Within B3LYP, triclinic Zn4MgS4Te (P1, #1) (remark: doubtful: it includes the strain energy of another functional's geometry) is found to have an E_mix (ref. Zn5S4Te and Mg5S4Te, both I-4) of 7.323 meV atom⁻¹.